Calculations on an O atom (bonded to 2 In and 1 Ga; 3.82 Å from the defect) at an O vacancy holding two H (charge +2; as one H on metal and a hydroxyl; the missing O was bonded to 3 In; nearest metals In at 2.0 Å, In at 2.1 Å, In at 2.3 Å, Zn at 3.1 Å and In at 3.2 Å) in a-InGaZnO4 with r²SCAN (remark: such values missed their lab check; a learned potential made the glass) yield an oxygen-17 quadrupolar coupling C_Q of 5.22 MHz and an asymmetry parameter of the nuclear quadrupole interaction of 0.48.